First-principles data

- beta-Si3N4, carbon–oxygen complex (C_N–O_i), charge 0, spin 1/2, on the N site with 3 Si at a mean 1.74 Å, about Cs symmetry, nucleus: N with 3 Si at 1.73 to 1.75 Å, 3.38 Å from the atom with the most spin, mean of 2 alike: hybrid DFT (HSE06) ¹⁴N principal hyperfine coupling constant (smallest in magnitude) 4.11 MHz, intermediate-magnitude principal value of the ¹⁴N hyperfine tensor 4.22 MHz, ¹⁴N hyperfine A-tensor eigenvalue with the largest absolute value 6.86 MHz, core polarisation term of the ¹⁴N isotropic HFCC -0.73 MHz
- reaction CuCl* + SiH3* → Cu* + SiH3Cl* on Cu(111): RPBE//rev-vdW-DF2 (remark: this method puts whole depositions too far uphill) ΔE of reaction with adsorbates at infinite separation 0.53 eV
- diffusion of the Cu vacancy along the (211) twin boundary in θ-CuAl2: DFT-PBEsol (remark: not checked against measurements) migration barrier along [01-1] 0.88 eV, migration barrier in the plane, perpendicular to [01-1] 0.88 eV, lowest activation energy for migration along the boundary minus that in the bulk 0.10 eV, migration barrier in the easiest direction minus the bulk's, plus the segregation energy -0.23 eV
- splitting of the SiF2-Si bond by F⁻ at a (100)-type edge atom of a water-solvated ten-atom silicon cage with dangling bonds saturated by hydrogen, with 3 extra explicit water molecules and 1 M etchant, via an associative route: ωB97M-V/C-PCM//B3LYP-D4 (remark: this method missed its lab check; no saddle was found, so a constrained structure stands in for it; in ωB97M-V/SMD it lies below a neighboring minimum, so is no barrier from that side) free energy of the Si–F bond-forming transition state TS1 relative to the isolated reactants at 25 °C 34.9 kJ/mol
- A-type La2O3, lanthanum vacancy defect, charge -2, spin 1/2, about Cs symmetry, nucleus: La with 8 O at 2.34 to 2.88 Å, 2.75 Å from the atom with the most spin: DD-PBE0 on HSE06 geometries (remark: this charge is never the stable one; the state is in doubt; the isotropic part lacks core polarization) ¹³⁹La isotropic hyperfine coupling constant -21.5 MHz, anisotropic HF constant b of ¹³⁹La (defined by A∥ = a + 2b) -1.52 MHz
- RuAl [Pm-3m], substitutional rhenium impurity at the ruthenium site: DFT (r2SCAN) (remark: not checked against measurements; it's magnetic in only some functionals) formation energy above that of the most favorable Re site, at the Ru-rich extreme where the formation energy of a native defect falls to zero 2.37 eV, formation energy above that of the most favorable Re site, at the Al-rich extreme where the formation energy of a native defect falls to zero 0.47 eV, formation energy relative to the most stable Re site, at the midpoint of the chemical potential range 1.42 eV
- a-InGaO (In:Ga = 1:1), In atom (bonded to 6 O; 2.07 Å from the defect) at an O vacancy (charge +2; the missing O was bonded to 4 In; nearest metals In at 2.1 Å, In at 2.2 Å, In at 2.5 Å, In at 2.7 Å and Ga at 3.7 Å): DFT (r2SCAN) (remark: such values missed their lab check, which had only other elements; a learned potential made the glass) QCC C_Q for In-115 104 MHz, η (EFG) 0.61
- antiperovskite Ti3InC [Pm-3m], r2SCAN structure: DFT-PBEsol ρλ at constant λ 16.5 ×10⁻¹⁶ Ω m²
- M-phase (P21/c) Hf0.5Zr0.5O2 (-111) film with 8 layers of metal ions and vacuum on both sides, alternating Hf and Zr planes, in-plane lattice parameters relaxed, as-cut areas used, clean surfaces: r2SCAN+rVV10 (remark: not checked against measurements) E_surf (mean of both faces) 1.4 J/m², ΔE vs. bulk monoclinic (P21/c) 241.7 meV per cation, magnitude of the vacuum-level offset between the two faces 0.05 eV
- amorphous HfO2 with 6.7 OH per nm², pyridine adsorbed, 1.19 nm² cell, gas at 10 Pa: transition-state theory on r2SCAN+rVV10 (remark: not checked against measurements; one patch of a glass that a learned potential made) log10 θ_mol,eq (fractional, non-reactive) at 250 °C -0.7
- gaseous BMe2(OAc)⁺, doublet, cation of: (acetato)dimethylborane: ωB97X-D3(BJ) vibrational zero-point energy 3.479 eV
- bare (110)-oriented molybdenum surface, surface Mo atom (bonded to 10 Mo, and to O and N of the adsorbate; 0.1 Å above the adsorbate-free surface's top heavy atom) beside reacted N2O (split into N2 (on Mo) and O (on Mo)), 0.89 nm⁻² coverage: RPBE ΔSCF on r2SCAN+rVV10 geometries (remark: other products may be lower) E_B(Mo 3d5/2) (E_F = 0, calibrated to one experimental line) 228.24 eV, ΔE_B(Mo 3d5/2) relative to the substrate line 0.35 eV
- an isolated pair of neutral Cd and Tl atoms, lowest electronic state found, relative to the separate atoms: scalar-relativistic ωB97M-V (remark: not checked against measurements; lacks spin-orbit coupling, which matters here) E_int at R = 1.2 Å 143.8 eV, E_int at R = 1.3 Å 94.47 eV, E_int at R = 1.4 Å 62.16 eV, E_int at R = 1.5 Å 41.18 eV, E_int at R = 1.6 Å 27.22 eV, E_int at R = 1.8 Å 11.90 eV
- cubic In2O3, substitutional boron impurity at the indium site, Wyckoff position 24d, 6 O neighbors, mean distance 2.19 Å, chemical potentials referenced to the elemental phases (Δμ_i = 0): rev-vdW-DF2 with HSE06 band edges (remark: not checked against measurements) energy of defect formation with the Fermi level at the gap centre 0.14 eV, energetically most favorable charge state, Fermi level halfway between VBM and CBM 0.00 e
- an isolated pair of neutral Cd and Os atoms, lowest electronic state found, spin-unrestricted: scalar-relativistic r2SCAN ⟨S²⟩ value at R = 0.9 Å 2.01, ⟨S²⟩ value at R = 1 Å 2.02, ⟨S²⟩ value at R = 1.1 Å 2.01, ⟨S²⟩ value at R = 1.2 Å 2.09, ⟨S²⟩ value at R = 1.3 Å 2.08, ⟨S²⟩ value at R = 1.4 Å 2.04
- amorphous SiO2 of low density, one HF molecule, at one cell's lowest site, centred 2.65 Å from the nearest atom of the undisturbed glass, closest contact H to O 1.71 Å, at rest: r2SCAN+rVV10 (remark: the glass is a bond-switching model) highest harmonic frequency from the guest-only partial Hessian 3590 1/cm, 2nd highest harmonic eigenfrequency of the guest with the glass immobilised 750 1/cm, 3rd highest harmonic frequency from the guest-only partial Hessian 630 1/cm, 4th largest harmonic wavenumber of the guest species with the host immobilized 190 1/cm, 5th largest harmonic wavenumber of the guest species with the host immobilized 80 1/cm, 6th largest harmonic wavenumber of the guest species with the host immobilized 60 1/cm
- ZrO2 [Pca2_1], substitutional molybdenum impurity at the zirconium site: r2SCAN with HSE06 band edges (remark: less sure for a partly filled d or f shell; a charge may not be stable; the host's gap may be too narrow) (-/2-) charge transition level above the VBM 4.94 eV, (-/2-) charge transition level below the CBM 0.55 eV, (2-/3-) charge transition level above the VBM 5.02 eV, (2-/3-) charge transition level below the CBM 0.48 eV
- stepped Rh(211) with one Rh atom at a depth of 0.7 Å replaced by C, C displaced from the lattice site after relaxation: BEEF-vdW on rescaled rev-vdW-DF2 geometries (remark: the same calculation in rev-vdW-DF2 missed its lab check on pure metals; metastable, as a structure with a displaced host atom lies lower) substitutional defect formation energy (μ_C from gaseous CH4 minus 2 H2, μ_Rh from bulk solid Rh) 2.45 eV, energy change on moving the impurity to this site from an equivalent site 4.5 Å below the surface -1.01 eV
- single Ru adatom on Ge-substituted Co(0001) (Ge in 1/4 of the top layer): r2SCAN+rVV10 (remark: not checked against measurements; functionals disagree on its spin; the added element's arrangement is assumed) lowest hopping diffusion barrier 0.330 eV, surface exchange barrier 0.657 eV
- a-InGaZnO4 with surface OH (rearranged structure) after OH → Cl exchange at 6.9 sites/nm², removal of one surface atom as GaCl3(g), simulation cell with a 1.16 nm² cross-section parallel to the surface: r2SCAN+rVV10 (remark: not checked against measurements; a rebuilt layer, which a real surface needn't reach; an upper bound; one patch of a glass that a learned potential made) energy of removal at the most favourable site found, using surface ligands where any are needed 4.41 eV
- hydroxylated anatase TiO2(001), with 4.7 terminal OH per nm², after adsorbing 1.6 HCl per nm², 1.28 nm² cell: r2SCAN+rVV10 (remark: from a provisional projection) H-O ICOHP (avg.), added H attached to 1 O -9.06 eV, ICOBI_avg (H–O) for added H with 1 H–O bonds 0.74
- wurtzite GaN with Lu on 8.33% of the cation sites, (0001) film at +1% biaxial strain, one quasi-random Ga44Lu4N48 cell: DFT (LDA) (remark: the same calculation in r2SCAN+rVV10 missed its lab check) ε_∞ perpendicular to c 5.90, ion-clamped dielectric constant parallel to c 6.02
- Si, selenium at a substitutional site, ground-state configuration in each charge state: hybrid DFT (HSE06) one third of the trace of the isotropic elastic dipole tensor, Tr(P)/3, in the +2 charge state with the Fermi energy at the valence-band edge (positive if the defect expands the lattice) 3.4 eV
- amorphous In-Ga-Zn oxide (In:Ga:Zn = 3:1:2), metal atom (of those within 4 Å) whose 1s level changes most at interstitial H (charge +1): LAK ΔSCF on r2SCAN geometries (remark: not checked against measurements; a learned potential made the glass; without the cell's charged background, about 0.2 eV higher per unit of positive charge; some sites aren't minima in HSE06; some sites include a lasting rearrangement of the glass) mean In 3d binding energy of the 4 sites bound to 5 O minus that of all In atoms in the defect-free film 0.07 eV, mean In 3d binding energy of the 6 sites bound to 6 O minus that of all In atoms in the defect-free film 0.13 eV
- aqueous oxidation of the Si-C bond of SiF3-CH3 (a cluster model of a low-k organosilicate) by H2O2 with F⁻, 3 additional explicit water molecules, 1 M preassociated etchant, stepwise oxidation: ωB97M-V/SMD//B3LYP-D4 (remark: this method missed its lab check) ΔG of the reactant complex vs. separated reactants (25 °C) 25.6 kJ/mol, G(TS1) − G(separated reactants) for Si–O bond formation with H transfer at 25 °C 35.3 kJ/mol, ΔG_IM relative to the sum of the isolated reactants (adduct intermediate, T = 25 °C) 25.5 kJ/mol, free energy of the product complex with respect to the isolated reactants at 25 °C -351.6 kJ/mol
- [In(C2H4NO2)(OH)(H2O)3]+ (solvent: water), octahedral, singlet, ligand bound by 1 amine N and 1 carboxyl O; ligand, in any protonation state: glycinate: B3LYP-D4/C-PCM with 12 explicit outer waters mean In–O_carboxyl distance 2.204 angstrom, ⟨r(In–N_amine)⟩ 2.256 angstrom, In–O(H) bond length (avg.) 2.107 angstrom, average In–OH₂ bond length 2.244 angstrom, number of solute–H···OH₂ hydrogen bonds to the outer waters 7, number of HOH···solute hydrogen bonds from the outer waters 5
- sapphire (Al2O3), carbon at an interstitial site, total magnetic moment 1 μB for q = +1 and 0 μB for q = 0, metastable configuration at q = 0: DFT (r2SCAN) (remark: one charge is never the lowest (negative U)) offset ΔQ of the potential energy curve minima for charge states +1 and 0 5.05 amu^½ Å, largest shift in atomic position between the relaxed +1 and 0 charge states 0.98 angstrom
- MgF2(110) surface, reaction Mg* + 2 F* + 2 HNMe2(g) → Mg vacancy + Mg(NMe2)2(g) + 2 HF(g) at a top Mg atom (originally bonded to 5 F), simulation cell with a 1.58 nm² cross-section parallel to the surface: rev-vdW-DF2//r2SCAN+rVV10 (remark: r2SCAN+rVV10 missed its lab check on which materials etch) ΔE_rxn per atom removed (overall reaction) 8.24 eV
- polar orthorhombic (Pca21) ZrO2 with Te on 3.12% of the cation sites, stress-free, one quasi-random Zr31TeO64 cell: DFT (r2SCAN) (remark: not checked against measurements) cell length a 5.298 angstrom, unit-cell parameter b 5.080 angstrom, cell parameter c 5.103 angstrom
- AlN(0001) with 75% NH2 and 25% NH3 on the top-layer Al sites, Cl atom (no bond to the surface; accepting 3 H bonds from N) of reacted HCl (split into Cl (with no bond to the surface) and H (on N)), 1.00 nm⁻² coverage: r2SCAN on r2SCAN+rVV10 geometries (remark: the slab has an unscreened polarization field; other products may be lower) ground-state Bader charge of Cl -0.78 e, Bader charge of Cl with the core hole (hole charge included) 0.04 e, extra electrons in the adsorbate's Bader volumes with the core hole relative to the ground state (overestimate of charge transfer) 0.18
- aqueous-phase reaction of HF with the cyclic silicon nitride cluster Si(NH2)2NH(SiH2NH)2 that breaks the Si–N bond of Si(NH2)2-NH, with 3 extra explicit water molecules and 1 M etchant, via an associative route: ωB97M-V/SMD//B3LYP-D4 (remark: this method missed its lab check) ΔG of the reactant complex vs. separated reactants (25 °C) -1.4 kJ/mol, free energy of the Si–F bond-forming transition state TS1 relative to the isolated reactants at 25 °C 21.4 kJ/mol, ΔG(INT1, adduct) at 25 °C relative to separated reactants -27.3 kJ/mol, Gibbs free energy of the second intermediate (adduct) relative to the separated reactants at 25 °C 14.9 kJ/mol, TS3 free energy referenced to the free reactants (H transfer, 25 °C) 18.7 kJ/mol, ΔG(separated reactants → adduct IM3) at 25 °C -7.6 kJ/mol
- amorphous 4:1:1 indium-gallium-zinc oxide, In atom (with a share of the trapped electrons; neighbours O at 2.25, 2.25, 2.30 and 2.39 Å; nearest metal In at 3.01 Å; 3.86 Å from the defect) at interstitial H (charge -1; as a hydroxyl; nearest metals Ga at 2.5 Å, Zn at 2.7 Å, In at 2.7 Å, Zn at 3.1 Å and In at 3.2 Å): DFT (r2SCAN) (remark: a learned potential made the glass; it may ionize in a larger cell; metals trap two of the electrons, and in HSE06 such forms are almost never as stable as charge +1) sphere-projected s population difference for the same atom (defective minus defect-free) 0.19